{"formula": "BaSr2Sn6", "sg": "P6/mmm", "xc": "r2SCAN meta-GGA", "spectral extent of optical hyperbolicity [eV]": 0.00, "interband ε_2 averaged over 800–2500 nm": 28}
{"formula": "Er1 Si1", "sg": "Pnma", "xc": "r2SCAN meta-GGA", "closest Si–Si contact distance [Å]": 2.47, "d_NN(Er–Si) [Å]": 2.91}
{"formula": "Ni7 Pd1 Pt3", "sg": "P1", "xc": "r2SCAN meta-GGA", "computed band gap [eV]": 0.0}
{"formula": "BaAl2Ge2O8", "sg": "C2/c", "xc": "r2SCAN shifted to the HSE06 gap", "refractive index extrapolated to infinite wavelength": 1.62, "electronic part of the relative permittivity (ε_el)": 2.61, "589 nm refractive index": 1.63, "static electronic birefringence": 0.022, "birefringence (λ = 589 nm)": 0.022, "Abbe number V_d": 59}